Simulation summary

When CaRhF6 (calcium rhodium fluoride) (space group P312, trigonal) is calculated with DFT-HSE06, the calculated E_gap is 2.31 eV.

We ran DFT-HSE06 on Li6Fe2O7 (lithium iron oxide) (space group P-1, triclinic) and found that its calculated E_gap is 2.59 eV.

When intermetallic MgHfFe4 (space group F-43m, cubic) is calculated with DFT-r2SCAN, the calculated E_gap is 0.00 eV.

When Ca6Ge2NF (space group Fm-3m, cubic) is calculated with GW (G₀W₀@r2SCAN), the calculated E_gap is 1.00 eV.

We ran DFT-r2SCAN on Sr2CaBiO6 (space group R-3) and found that its calculated E_gap is 0.00 eV.

When CrAsSe (space group Pca2_1, orthorhombic) is calculated with DFT-HSE06, the calculated E_gap is 1.49 eV.

We ran DFT-HSE06 on C18H14O4S3 (space group P2_1, monoclinic) and found that its calculated E_gap is 3.44 eV.

We ran DFT-HSE06 on NiInHfSe3 (nickel indium hafnium selenide) (space group Cmcm, orthorhombic) and found that its calculated E_gap is 0.85 eV.